Task: estimate the ωB97M-V/SMD//B3LYP-D4 with 12 explicit outer waters result for the ionization equilibrium [Ru(C4H4O6)(H2O)4]⁺ ⇌ H⁺ + [Ru(C4H3O6)(H2O)3] + H2O in aqueous media (ligand, in any protonation state: L-tartrate) (remark: this method missed its lab check; the method's mean absolute error on like measurements is 1.6 log units).
Answer: pKa at 25 °C 3.6 and standard Gibbs energy of reaction at 25 °C 20.3 kJ/mol

Task: estimate the r²SCAN on r²SCAN+rVV10 geometries result for a C atom (in C2H6In; bonded to 3 H and In; one of 2 alike) of the adsorbed product of the step O-H* + InMe3 → O-InMe2* + CH4 on hydroxylated α-Al2O3(0001) slab carrying 15.3 bridging OH groups per square nanometer of surface (coverage 0.73 × 10¹⁴ cm⁻²) (remark: the product may have lower forms).
Answer: Bader charge of C (ground state) -0.41 e, Bader charge of C (with the core hole, counting its charge) -1.21 e, adsorbate's gain of Bader electrons with the core hole (which overstates the charge transfer) 0.15 and range of the initial-state C 1s shifts over the like atoms (highest less lowest) 0.06 eV

Task: estimate the DFT-PBEsol result for the fcc Al Σ11 (113)[1-10] symmetric tilt GB with H at the boundary (1.08 at/nm² of solute) (remark: the same calculation in r2SCAN missed its lab check).
Answer: segregation energy from its most stable site in bulk Al (negative if bound) (most stable site) -0.14 eV

Task: estimate the DFT-r2SCAN result for an O atom (bonded to 2 In and 2 Zn; 2.84 Å from the defect) at an O vacancy (charge +2; the missing O was bonded to 2 Ga and 1 Zn; nearest metals Ga at 2.1 Å, Ga at 2.7 Å, Zn at 2.7 Å, Ga at 3.4 Å and Zn at 3.9 Å) in melt-quenched amorphous InGaZnO4 (quench rate 270 K/ps) (remark: such values missed their lab check; a learned potential made the glass).
Answer: quadrupole coupling C_Q of ¹⁷O 2.45 MHz and field-gradient asymmetry η 0.58

Task: estimate the HSE06 on r²SCAN geometries result for an extra Na atom in borophosphosilicate glass with three B and two P to 14 Si (charge +1, mean over cells) (remark: not checked against measurements; the glass is a bond-switching model).
Answer: barrier to migrate 10 Å from its lowest site 1.31 eV

Task: estimate the HSE06 (relaxed in HSE06) result for self-localized holes in the peroxide configuration (q = +2) in an amorphous In-Zn-O network with 1 In to every 2 Zn (on atoms within a few Å of an O site at the top of the valence band, originally bonded to Zn at 1.91 Å, Zn at 2.00 Å, In at 2.11 Å, Zn at 2.40 Å) (remark: a learned potential made the glass; not checked against measurements, and a related check on crystals missed; one site in one model).
Answer: effective correlation energy U -0.44 eV

Task: estimate the r²SCAN with HSE06 band edges result for a C_{i} center in rhombohedral Pb2ZrTiO6 (PZT 50/50) (No. 160) (at the chemical-potential limit giving the lowest formation energy, Δμ(C) = -0.09 eV (elemental reference)) (remark: a lower state may be missing; not checked against measurements).
Answer: formation energy with Fermi level at valence band top (charge +4) -5.67 eV, formation energy with Fermi level at valence band top (charge +2) -0.47 eV, formation energy with Fermi level at valence band top (charge +1) 2.48 eV, formation energy with Fermi level at valence band top (charge 0) 4.72 eV, formation energy with Fermi level at valence band top (charge -1) 7.00 eV and formation energy with Fermi level at valence band top (charge -2) 9.53 eV

Q: What does scalar-relativistic PBE0 give for a pair of neutral V and Br atoms in vacuum (lowest potential curve found, separated-atom asymptote set to zero) (remark: not checked against measurements)?
A: The interaction energy (0.6 Å apart) is 761.9 eV, the interaction energy (0.7 Å apart) is 467.3 eV, the interaction energy (0.8 Å apart) is 293.5 eV, the interaction energy (0.9 Å apart) is 185.0 eV, the interaction energy (1 Å apart) is 117.3 eV and the interaction energy (1.1 Å apart) is 75.17 eV.

Task: estimate the r²SCAN ΔSCF on r²SCAN+rVV10 geometries result for an N atom (in C2H6N; bonded to 2 C, and to Al of the surface) of reacted SiH(NMe2)3 (split into C4H13N2Si (on Al and N) and C2H6N (on Al)) on clean AlN(10-10) (coverage 1.08 × 10¹⁴ cm⁻²) (remark: its lab check passed, but had no case like this; other products may be lower).
Answer: core-level N 1s binding energy (from the vacuum level of the adsorbate-free surface, calibrated to one measured line) 402.52 eV, core-level N 1s binding-energy shift (relative to the substrate's own line) 1.41 eV, initial-state part of the N 1s shift (relative to the substrate's own line) 0.76 eV and final-state (screening) part of the N 1s shift (relative to the substrate's own line) 0.65 eV

Task: estimate the ωB97M-V/SMD//B3LYP-D4 with no outer waters result for [CoF3(H2O)2]⁻ in aqueous solution (trigonal bipyramidal, quartet).
Answer: HOMO energy -9.064 eV, LUMO energy (may be a diffuse state) 0.815 eV, continuum solvation energy -332.1 kJ/mol and dipole moment (about the center of mass) 5.07 D

Q: What does ωB97M-V/C-PCM//B3LYP-D4 give for HF-induced splitting of Si(OH)F2-OSiH3 (SiO2 model cluster) at its Si–O bond with H3O⁺ as co-reactant under aqueous conditions (associative route in 1 M pre-associated etchant with 3 extra explicit solvent waters) (remark: this method missed its lab check)?
A: The Gibbs energy of the product complex relative to the separated reactants (25 °C) is 34.2 kJ/mol.

Task: estimate the DFT-r2SCAN result for polar orthorhombic (Pca21) ZrO2 with Mn on 9.38% of the cation sites and compensating vacancies on 4.69% of the O sites (stress-free, one quasi-random Zr29Mn3O61 cell, uniform polarization reversal through the tetragonal structure) (remark: the same calculation in r2SCAN+rVV10 missed its lab check; a more distorted form of the stress-free polar phase is lower; probably an upper bound; an electronic state is unsure; the tetragonal structure is no minimum here, so the path may pass by others; real films switch at far lower fields).
Answer: intrinsic coercive field from the path's steepest slope (forward) 5.1 MV/cm and intrinsic coercive field from the path's steepest slope (backward) 3.4 MV/cm

Task: estimate the rev-vdW-DF2 result for the elementary step CH2C(C)CH* + O* → CH2C(C)C* + OH* on Ru(10-15).
Answer: C-H distance in the transition state (breaking bond) 1.46 Å, H-O distance in the transition state (forming bond) 1.25 Å, magnitude of the transition state's imaginary frequency (rigid slab) 1655 cm-1, net Bader charge on the adsorbate in the transition state -1.73 e and zero-point correction to the forward barrier -0.17 eV

Q: What does DFT-HSE06 give for a N_{O} center in anatase titanium dioxide (No. 141) (net charge +2, electron spin 1/2, roughly Cs local symmetry) (remark: this charge is never the stable one)?
A: The net spin on all the N atoms is 0.72 electrons, the net spin on all the O atoms is 0.32 electrons and the net spin on all the Ti atoms is -0.03 electrons.

Task: estimate the r²SCAN on HSE06 geometries result for Ge on Si's site in beta-Si3N4 (P63/m) (charge -1, spin 1/2, about Cs symmetry, nucleus: Si with 4 N at 1.73 to 1.74 Å, 4.51 Å from the atom with the most spin) (remark: this charge is never the stable one; the isotropic part lacks core polarization).
Answer: isotropic ²⁹Si hyperfine coupling a -18.9 MHz and axial ²⁹Si hyperfine coupling b (A∥ = a + 2b) -0.82 MHz

Q: What does DFT-r2SCAN give for a free-standing 0.71 nm thick (111) film of Al3Sc (Pm-3m) (3 atomic layers, with 3.5 H atoms/nm² adsorbed in an ordered layer on the top face, 300 K, current along [10-1], by projection on atomic spheres)?
A: The share of the ballistic conductance (on the adsorbed H) is 0.6 %, the share of the ballistic conductance (layer 1 from the top, Al/Sc) is 31.2 %, the share of the ballistic conductance (layer 2 from the top, Al/Sc) is 38.7 % and the share of the ballistic conductance (layer 3 from the top, Al/Sc) is 29.5 %.

Q: What does LAK with a full core hole on r²SCAN geometries give for an O atom (neighbours Ga at 1.82 Å (which has 4 O), In at 2.06 Å (4 O), In at 2.08 Å (6 O)) in a-In–Ga–Zn–O with cation ratio In:Ga:Zn = 4:1:1 (melt-quench model no. 2, without defects, 1 eV smearing, energy calibration from the experimental ZnO peak position) (remark: such values missed their lab check; a learned potential made the glass)?
A: The onset of the O K-edge absorption (where the cross-section reaches 0.25 Mb) is 532.18 eV, the centroid of the O K-edge absorption (over 528 to 548 eV) is 538.56 eV, the peak energy of the O K-edge absorption (1st of 3 peaks) is 534.5 eV, the peak energy of the O K-edge absorption (2nd of 3 peaks) is 536.4 eV and the peak energy of the O K-edge absorption (3rd of 3 peaks) is 544.7 eV.

Task: estimate the PBEsol on r²SCAN geometries result for V_{W} migration in tetragonal WSi2 (tungsten disilicide) (No. 139) (self-diffusion, rich conditions limited only by precipitation of the pure elements or spontaneous vacancies, not by secondary compounds) (remark: the same calculation in r2SCAN missed its lab check; may not be converged with the cell's size; a structure wasn't relaxed in its final electronic state; diffusion in real samples may be far faster).
Answer: activation energy of diffusion with equilibrium vacancies (W-rich) 10.14 eV and activation energy of diffusion with equilibrium vacancies (Si-rich) 8.80 eV

Q: What does optB88-vdW//rev-vdW-DF2 give for cyclo[CH(SiH)CHCHCHCH]* → C5H5* + SiH* on the Si-terminated (011) surface of MnP-type RhSi (b < a < c) (remark: not checked against measurements)?
A: The reaction energy (each species adsorbed separately) is 0.46 eV.

Task: estimate the r²SCAN+rVV10//rev-vdW-DF2 result for the reaction Ti(CH3NCH2)(N(CH3)2)3* → Ti(N(CH3)2)3* + CH3NCH2* on Al-terminated Al3Ti(110) (remark: this method puts whole depositions too far uphill).
Answer: reaction energy (each species adsorbed separately) -0.64 eV

Task: estimate the DFT (LDA) result for polar orthorhombic (Pca21) ZrO2 with Ce on 6.25% of the cation sites (clamped to the polar phase's (111) plane at +3% biaxial strain, in its own lowest orientation, one quasi-random Zr30Ce2O64 cell) (remark: not checked against measurements).
Answer: shortest edge of the pseudocubic cell 5.107 Å, middle edge of the pseudocubic cell 5.110 Å and longest edge of the pseudocubic cell 5.289 Å

Task: estimate the rev-vdW-DF2 with spin-orbit coupling result for few-layer WS2 (4 layers, stacking order AbA CaC AbA BaB) (sites labeled bottom to top, uppercase for anions and lowercase for cations) (remark: not checked against measurements).
Answer: valence band maximum relative to the vacuum above (at Γ) -5.401 eV, share of the valence band maximum on layer 1 from the bottom 9 %, share of the valence band maximum on layer 2 from the bottom 35 %, share of the valence band maximum on layer 3 from the bottom 43 %, share of the valence band maximum on layer 4 from the bottom 12 % and conduction band minimum relative to the vacuum above (at 0.53 of the way from Γ to K) -4.397 eV

Q: What does PBEsol on HSE06 geometries give for the F_{i}-Sn_{Si} complex in Si (silicon) (charge 0, spin 1/2, about Cs symmetry, nucleus: Si with 3 Si at 2.33 Å and 1 Sn at 2.51 Å, 2.51 Å from the atom with the most spin) (remark: this charge is never the stable one; probably depends on the cell's size)?
A: The net spin on the atom (in its Voronoi cell) is 0.036 electrons.

Task: estimate the r²SCAN on HSE06 geometries result for Y on Si's site in alpha-quartz SiO2 (P3221) (charge +1, spin 1, about C1 symmetry, nucleus: O with 2 Si at 1.61 Å, 2.6 Å from the atom with the most spin) (remark: a lower, rearranged state exists; in a test radical the isotropic part was over 25% off the all-electron value).
Answer: isotropic ¹⁷O hyperfine coupling a -8.27 MHz and axial ¹⁷O hyperfine coupling b (A∥ = a + 2b) -2.52 MHz